HSE06 run on TiVO4 (C2/m), (001) surface, ending in O over O and Ti, from the bulk band edges finished: ionization energy = 6.97 eV
HSE06 run on BaSO4 (Pnma), (210) surface, ending in O over O and BaSO2, from the bulk band edges finished: ionization energy = 8.58 eV
r2SCAN+U run on BaYFe2O5 (P4/mmm), (103) face, outermost layer 0.5 O (out of YO), subsurface O, Ba and Fe, from the bulk band edges finished: ionization energy = 3.37 eV
HSE06 run on Sr2NdBiO6 (P21/c), (010) surface, ending in O over O and SrO, from the bulk band edges (remark: 4f levels left out) finished: ionization energy = 6.98 eV
r2SCAN run on pentacalcium trialuminate (Cmc21), (100) face, outermost layer CaAl2O4, subsurface 2 O, from the bulk band edges finished: ionization energy = 6.90 eV
r2SCAN+rVV10 run on BiCuSe2 (Pnma), (100) face, outermost layer Se, subsurface Se and Bi, from the bulk band edges finished: ionization energy = 4.42 eV
HSE06 run on HgZnS2 (Pmc21), (100) face, outermost layer ZnS, subsurface HgS, from the bulk band edges finished: ionization energy = 6.37 eV
HSE06 run on Ba2HfO4 (I4/mmm), (001) surface, ending in O over Ba, from the bulk band edges finished: ionization energy = 4.51 eV
r2SCAN run on Ga8BiAs7 (F-43m), (110) face, outermost layer Ga4BiAs3, subsurface Ga, from the bulk band edges finished: ionization energy = 4.70 eV
r2SCAN run on Na2CuF4 (P21/c), (010) face, outermost layer F, subsurface Na, from the bulk band edges finished: ionization energy = 5.37 eV
HSE06 run on BeSiAsP (Cc), (110) surface, ending in half a plane of As over Be, from the bulk band edges finished: ionization energy = 5.31 eV
r2SCAN+U run on rutile manganese difluoride (P42/mnm), (110) face, outermost layer F, subsurface Mn2F2, from the bulk band edges finished: ionization energy = 6.92 eV
r2SCAN+U run on MnGe2F6 (P21/c), (10-1) surface, ending in F over F and F, from the bulk band edges finished: ionization energy = 6.50 eV
HSE06 run on AgCu3O2 (R-3m), (02-21) face, outermost layer O, subsurface AgCu3, from the bulk band edges finished: ionization energy = 5.72 eV
r2SCAN+rVV10 run on Ag2PtF6 (R-3), (10-11) face, outermost layer F, subsurface Ag, from the bulk band edges finished: ionization energy = 7.00 eV
HSE06 run on Ba3SrCa2Te6 (C2/m), (512) surface, ending in BaCaTe2 (out of Ba3SrCa2Te6) over Ba2Ca2Te4 (out of Ba3SrCa2Te6) and Ba3SrCa2Te6, from the bulk band edges finished: ionization energy = 4.77 eV
HSE06 run on Sr5CaTe6 (C2/m), (010) face, outermost layer Sr2Te2, subsurface SrCaTe2, from the bulk band edges finished: ionization energy = 4.85 eV
HSE06 run on Y2FeCrO6 (P21/c), (10-1) face, outermost layer O, subsurface 2 O and Y, from the bulk band edges finished: ionization energy = 5.59 eV
r2SCAN+rVV10 run on Tl4Nb2S11 (P-1), (110) face, outermost layer TlS3, subsurface Tl, from the bulk band edges finished: ionization energy = 5.05 eV
r2SCAN run on strontium thioaluminate (Fddd), (011) face, outermost layer S, subsurface 2 S and S, from the bulk band edges finished: ionization energy = 7.06 eV
HSE06 run on SrCaAuBi (F-43m), (110) face, outermost layer SrCaAuBi, subsurface SrCaAuBi, from the bulk band edges finished: ionization energy = 3.23 eV
r2SCAN run on TlScMo2O8 (P-3m1), (10-12) face, outermost layer O, subsurface O, from the bulk band edges finished: ionization energy = 8.05 eV
HSE06 run on copper(II) tungstate (P-1), (221) face, outermost layer half a layer of O, subsurface half a layer of O and CuO, from the bulk band edges finished: ionization energy = 8.67 eV
HSE06 run on Mg2ZnN2 (I4/mmm), (110) face, outermost layer Mg2ZnN2, subsurface Mg2ZnN2, from the bulk band edges finished: ionization energy = 4.72 eV